Task: estimate the r2SCAN meta-GGA result for LiZrPtIn [F-43m] (+2% biaxial strain in the (001) plane, other dimensions held).
Answer: nearest-neighbor distance averaged over all atoms 2.856 Å, shortest In–X distance (X in the first shell) 2.856 Å and maximum first-shell In–neighbour separation r_max 2.856 Å